First-principles data

Q: What does r²SCAN+rVV10 give for a C atom (in CO2; bonded to 2 O, and to N of the surface) of reacted CO2 (turned into CH2NO2 (with NH2 from the slab, on Hf)) on aminated monoclinic HfO2(001), with 3.8 bridging NH2 and 3.8 bridging OH per nm² (coverage 0.95 per nm²) (remark: the surface is metastable, as it has a lower form; other products may be lower)?
A: The C-O bond length (min) is 1.25 Å, the longest C–O bond is 1.30 Å, the carbon–nitrogen bond distance to the surface is 1.34 Å and the height relative to the topmost heavy atom of the surface before adsorption is 1.0 Å.

Q: What does rev-vdW-DF2 give for an ordered monolayer of the carboxylic acid C3H6O2 (R-COOH → RCOO* + H*, R = ethyl, H* on a surface anion) on clean (10-10) facet of GaN (3.04 molecules per square nanometre, with 1 in the computational cell) (remark: this kind of calculation missed its lab check; such changes were mostly too negative)?
A: The ΔWF upon coating (vacuum-level offset, band bending not included) is -1.60 eV.

Task: estimate the DD-PBE0 on HSE06 geometries result for Al_Hf-Si_Hf in HZO (#7) (polar orthorhombic phase, Hf and Zr in alternate (001) planes, charge 0, spin 1/2, about C1 symmetry, nucleus: Si with 4 O at 1.67 to 1.70 Å, part of the defect, 2.86 Å from the atom with the most spin) (remark: a lower, rearranged state exists).
Answer: N↑ − N↓ in the atom's Voronoi cell -0.001 electrons

Q: What does r²SCAN+rVV10 give for one Sr atom on free-standing monolayer 1H-MoSe2 with a vacancy of one Mo and all its six Se neighbours (where it lands, in a periodic sheet of 74 atoms)?
A: The energy of the highest occupied state referenced to the atom-side vacuum level is -5.10 eV and the LUMO energy relative to the vacuum level on the atom's side is -4.84 eV.

Q: What does RPBE on r²SCAN+rVV10 geometries give for a shorted capacitor of tetragonal (P42/nmc) HfO2 (100) between Ru(0001) electrodes (8 cation planes thick, clamped to the polar phase's lattice, pseudocubic indices, fourfold axis in the plane along the polar phase's long axis, hcp Ru strained to fit the film, abrupt single-domain model) (remark: the same calculation in HSE06 missed its lab check; the electrode is strained by up to 6.4%; the film's middle turned polar)?
A: The (φn,top + φn,bottom)/2 is 2.16 eV and the ΦBp (mean of top and bottom interfaces) is 2.41 eV.

Q: What does TASK on r²SCAN geometries give for β-Ga2O3:I (C2/m) with [I] = 3.2×10²¹ cm⁻³ (5.56% of the O sites) (neutral dopant superlattice, 3 Ga nearest neighbors, 1 of them tetrahedrally coordinated, lattice fixed at the undoped r2SCAN value, without SOC) (remark: not checked against measurements; the valence band edge is ill-defined)?
A: The energy shift upon doping of the lowest component of the split valence band maximum is -0.277 eV, the Bloch spectral weight of the lowest level of the split VBM is 48 %, the change in energy with doping of the next-to-lowest level arising from valence band edge splitting is 1.108 eV and the share of the valence-band-edge spectral weight in the second-lowest split level is 26 %.

Task: estimate the r²SCAN result for an In atom (bonded to 5 O; 3.48 Å from the defect) at an O vacancy holding one H (charge -1; as H on metal; the missing O was bonded to 3 In; nearest metals In at 1.9 Å, In at 2.0 Å, In at 2.4 Å, In at 3.0 Å and Ga at 3.5 Å) in a-In–Ga–Zn–O with cation ratio In:Ga:Zn = 3:2:1 (remark: not checked against measurements; a learned potential made the glass; metals trap two of the electrons, and in HSE06 such forms are almost never as stable as charge +1; without the cell's charged background, about 0.2 eV higher per unit of positive charge; with the core hole its sign may differ).
Answer: ΔEB(In 1s, initial state) with respect to the pristine-film In average -0.06 eV and initial-state In 1s core-level binding energy shift relative to the same atom in the defect-free structure -0.01 eV

Q: What does harmonic transition-state theory on r²SCAN+rVV10//rev-vdW-DF2 give for the reaction SiClCH3* → CH3* + SiCl* on Ni/Si-terminated NiSi(010) (axes b < a < c) (remark: the same calculation in rev-vdW-DF2 missed its lab check on barriers)?
A: The log10 of the rate constant of the forward reaction in s⁻¹ at 200 °C is 4.8, the log10 of the rate constant of the forward reaction in s⁻¹ at 300 °C is 6.2, the log10 of the rate constant of the forward reaction in s⁻¹ at 400 °C is 7.1 and the log10 of the site-normalized backward rate constant in s⁻¹ at unit coverages, 300 °C is 3.9.

Q: What does HSE06-D3(BJ) on r²SCAN+rVV10 geometries give for free-standing monolayer h-BN with a 13-atom hole (the three rings about one B) whose 9 rim atoms each carry one H (periodic sheet of 92 atoms per cell)?
A: The theoretical gap between the filled and empty levels at Γ is 5.57 eV.

Q: What does PBEsol ΔSCF on r²SCAN+rVV10 geometries give for a Ta atom (bonded to 5 N, and to 3 W of the surface) of intact adsorbed Ta(NMe2)5 on bare W(110) (coverage 0.88 per nm²) (remark: its lab check passed, but had no case like this; partly dissociated, with a bond stretched by over 18%; its calibration, in a metal, may not carry over; at best metastable, as a reacted form is lower; less sure for a transition metal in a compound)?
A: The EB(Ta 4f7/2) (EF = 0, calibrated to one experimental line) is 23.61 eV.

Task: estimate the r²SCAN+rVV10 on r²SCAN geometries result for the recoil ejection of In from the surface of In0.5Ga0.5As(110) surface without adsorbates (1.46 nm² cell at 0 K, In with 3 In-As bonds to the surface lying 0.71 Å below the highest atom, kick at 50° from the outward normal and a random open azimuth) (remark: not checked against measurements).
Answer: ΔE for removal of neutral In to infinity (all atoms frozen) 5.56 eV

Q: What does ωB97X-D3(BJ) give for gaseous SePhCl⁻ (doublet, anion of: chloro(phenyl)selenium)?
A: The Hirshfeld charge q(Se) is -0.15 e, the Hirshfeld charge on the phenyl ligand is -0.31 e, the Hirshfeld charge q(Cl) is -0.54 e, the Hirshfeld spin population on the Se atom is 0.64, the Hirshfeld spin population of the Ph ligand is 0.06 and the Hirshfeld spin population on the Cl atom is 0.30.

Task: estimate the HSE06 at r²SCAN's lattice result for Mg_Si-V_C in 4H-silicon carbide (4H host, defect with charge -2 and Cs point-group symmetry).
Answer: ⟨d(Mg–C)⟩ over 3 C neighbors of the defect Mg 2.121 Å

Q: What does r²SCAN+rVV10 give for one triplet O2 molecule in vitreous La2Si2O7 (energetically preferred site in one glass model, centered 2.35 Å from the nearest atom of the unperturbed network, closest approach O–O at 2.45 Å) (remark: not checked against measurements; a learned potential made the glass; the search can miss sites where the gas takes an electron or reacts)?
A: The solution energy (relative to the free gas, negative if bound) is 0.28 eV and the ZPE correction to E_sol is 0.06 eV.

Task: estimate the r²SCAN result for N on O's site next to a vacancy of O in ZrSiO4 (I41/amd) (charge +3) (remark: such values missed their lab check).
Answer: initial-state ΔEB(O 1s) w.r.t. perfect crystal (one atom at r = 3.2 Å from defect center, higher-valued of 2 site types at this r) 1.21 eV, ΔEB(O 1s) w.r.t. perfect bulk (initial-state approx., 1 atom, 3.3 Å from defect center) 1.03 eV, ΔEB(Si 2p) w.r.t. perfect bulk (initial-state approx., 1 atom, 3.5 Å from defect center) 1.24 eV, ΔEB(Si 2p) w.r.t. perfect bulk (initial-state approx., 1 atom, 3.6 Å from defect center) 1.08 eV, ΔEB(O 1s) w.r.t. perfect bulk (initial-state approx., 1 atom, 3.7 Å from defect center) 0.53 eV and ΔEB(O 1s) w.r.t. perfect bulk (initial-state approx., 1 atom, 3.8 Å from defect center) 0.53 eV

Q: What does DD-PBE0 on HSE06 geometries give for Cr_Sn in cassiterite (tin dioxide) (charge +1, spin 1/2, about D2h symmetry) (remark: the ground state is unsure)?
A: The summed spin population Σρ(Cr) is 1.31 electrons, the summed spin population Σρ(O) is -0.34 electrons and the summed spin population Σρ(Sn) is 0.04 electrons.

Task: estimate the harmonic transition-state theory on rev-vdW-DF2 result for Al–Cl bond scission on Al-terminated NiAl(100) (*Al(N(CH3)2)Cl2 → *Al(N(CH3)2)Cl + *Cl) (remark: this method missed its lab check on barriers).
Answer: log10 of the rate constant of the forward reaction in s⁻¹ at 200 °C 10.3, log10 of the rate constant of the forward reaction in s⁻¹ at 300 °C 10.7, log10 of the rate constant of the forward reaction in s⁻¹ at 400 °C 11.1, log10 of the site-normalized backward rate constant in s⁻¹ at unit coverages, 300 °C 9.1 and log10 of the reaction probability per gas-surface collision at 300 °C 0.0

Q: What does rev-vdW-DF2 give for CHCHCHCHC* dissociation to CCHCHCHC* + H* at the (111) surface of platinum?
A: The C–H distance in the transition state, breaking bond is 1.43 Å, the magnitude of the imaginary vibrational wavenumber at the saddle point, slab kept rigid is 633 1/cm, the net adsorbate charge at the transition state from Bader analysis is -0.24 e and the ZPE(TS) − ZPE(reactant state) is -0.14 eV.

Task: estimate the r²SCAN result for an In atom (bonded to 6 O; 3.08 Å from the defect) at interstitial H (charge +1; as a hydroxyl; nearest metals Zn at 2.4 Å, In at 2.6 Å, In at 2.7 Å, In at 3.0 Å and In at 3.1 Å) in amorphous ternary oxide containing indium and zinc in a mole ratio of 5 to 1 (remark: not checked against measurements; a learned potential made the glass; without the cell's charged background, about 0.2 eV higher per unit of positive charge; with the core hole its sign may differ).
Answer: ΔEB(In 1s, initial state) with respect to the pristine-film In average 0.05 eV and initial-state In 1s core-level binding energy shift relative to the same atom in the defect-free structure 0.19 eV

Q: What does HSE06 give for an O vacancy with added H and Cl near the interface of Si4O5N2 on Si(001) (a-Si4O5N2 side of interface 1, d = 0.3 Å) (remark: one site in one model; shallow levels aren't counted; its depth differs with its charge)?
A: The most stable charge state over the full Si bandgap is 0.00 e.

Task: estimate the harmonic transition-state theory on RPBE//rev-vdW-DF2 result for the splitting of surface-bound AlI3 into surface-bound AlI2 and I on the Al/Ir-terminated (110) face of IrAl already carrying 2.9 CH2CHCH2 adsorbates per square nanometer (cell cross-section 1.02 nm^2) (remark: the saddle has no imaginary mode on a rigid slab; may be too fast, as any rise to the separated fragments isn't counted).
Answer: log10 of the rate constant of the forward reaction in s⁻¹ at 200 °C 8.4, log10 of the rate constant of the forward reaction in s⁻¹ at 300 °C 9.2, log10 of the rate constant of the forward reaction in s⁻¹ at 400 °C 9.7 and base-10 logarithm of the reaction probability per incident gas molecule at 300 °C, if not blocked by the layer -3.7

Q: What does rev-vdW-DF2 give for Al(N(CH3)2)3 adsorbed on Al-terminated θ-CuAl2(001) precovered with 3.8 N(CH3)2 per nm² (1.83 nm² cell) (remark: the surface itself rearranges; the layer rearranges into a higher form than its reference, and a lower one may exist)?
A: The shortest adsorbate-surface Al-Al bond length is 2.59 Å, the minimum bond length from adsorbed-species nitrogen to surface aluminum is 2.03 Å, the maximum Al-N bond length within the adsorbate is 1.95 Å and the maximum C-N bond length within the adsorbate is 1.48 Å.

Q: What does r²SCAN+rVV10 give for a Zn cluster with 5 atoms on θ-TaN(0001), the next N sites being fully occupied by NH (best structure from the search, no reaction with the substrate) (remark: this method missed its lab check; a larger cell may hold a lower, longer shape; the program warned about an electronic state; the slab's magnetism may be an artefact; an idealized termination)?
A: The energy gain per atom on clustering of isolated adatoms (positive if clustering is favourable) is 0.46 eV, the reaction energy for cluster(N) → cluster(N−1) + isolated adatom, all adsorbed is 0.63 eV, the E_form per atom (vs. bulk metal) is 1.02 eV and the per-atom atomisation energy of the adsorbed cluster into gas-phase atoms, leaving the clean slab is 0.67 eV.

Q: What does r²SCAN-D4/SMD//B3LYP-D4 give for the aqueous SiH(OH)2-SiH3 + H2O reaction assisted by H3PO4 (Si–Si cleavage in a cluster model of silicon) (3 extra explicit H2O, [etchant] = 1 M, associative alternative to the lowest pathway found) (remark: this method missed its lab check)?
A: The Δ‡G at 25 °C (greatest increase from the reactants or any preceding local minimum) is 96.0 kJ mol⁻¹.